Task: estimate the optB88-vdW result for the molybdenum rhenium sulfide MoReS$_4$ in C2/m.
Answer: electronic density of states near the Fermi level (within about 0.4 eV) 0.467 states/eV per atom

Task: estimate the LDA (VWN) result for MgAg$_2$ intermetallic in Fd-3m.
Answer: electronic density of states near the Fermi level (within about 0.4 eV) 0.393 states/eV per atom

Task: estimate the r²SCAN+rVV10 result for As substituting for S (site 2 of 3) in Sn4S3Se4Te in P3m1 (16.7% As).
Answer: electronic density of states near the Fermi level (within about 0.4 eV) 0.214 states/eV per atom

Task: estimate the r²SCAN result for the hafnium cobalt nickel silicide Hf$_2$CoNi$_3$Si$_4$ in Cm.
Answer: electronic density of states near the Fermi level (within about 0.4 eV) 0.588 states/eV per atom

Q: What does rev-vdW-DF2 give for a substitutional Ga impurity at the Al site in AlNb$_4$C$_3$ MAX phase (Ga doping level: 16.7%)?
A: The electronic density of states near the Fermi level (within about 0.4 eV) is 0.299 states/eV per atom.

Q: What does r²SCAN+rVV10+SOC give for the titanium tantalum niobium carbide TiTaNb$_2$C$_4$ in P4mm?
A: The electronic density of states near the Fermi level (within about 0.4 eV) is 0.319 states/eV per atom.

Q: What does r²SCAN+D3(BJ) give for ZrScHg$_6$ intermetallic in P-6m2?
A: The electronic density of states near the Fermi level (within about 0.4 eV) is 0.511 states/eV per atom.

Q: What does GGA-PBEsol give for P substituting for Ge in Si4GeC3 in P-43m (1 in 4)?
A: The electronic density of states near the Fermi level (within about 0.4 eV) is 0.050 states/eV per atom.

Task: estimate the GGA-PBEsol result for a neutral missing N atom (next to 2 In and 4 Y) in yttrium indium nitride YInN$_2$ in P4/mmm (periodic cell with 32 atoms) (remark: doubtful).
Answer: electronic density of states near the Fermi level (within about 0.4 eV) 0.116 states/eV per atom

Task: estimate the GGA-PBE result for the tantalum niobium vanadium carbide Ta$_4$NbVC$_4$ in C2/m.
Answer: electronic density of states near the Fermi level (within about 0.4 eV) 0.383 states/eV per atom

Q: What does WC give for Ga2Sc2PN3 in I4/mmm (remark: doubtful)?
A: The electronic density of states near the Fermi level (within about 0.4 eV) is 0.191 states/eV per atom.

Q: What does r²SCAN+rVV10 give for LaNi$_4$Al intermetallic in P-6m2?
A: The electronic density of states near the Fermi level (within about 0.4 eV) is 0.633 states/eV per atom.